formula & symmetry & case & method & density of states within about 0.2 eV of the Fermi energy [states/eV per atom] \\
\hline
NaLiGaH$_{2}$ & - & (110) thin film, approximately 8 Å thick, indexed in the ordered unit cell, with Ag on the outermost Na sites & rev-vdW-DF2 & 0.077 \\
Na$_{2}$Au & I4/mcm & (101)-oriented surface, 4.3 Å thick film & DFT (PBEsol) & 0.346 \\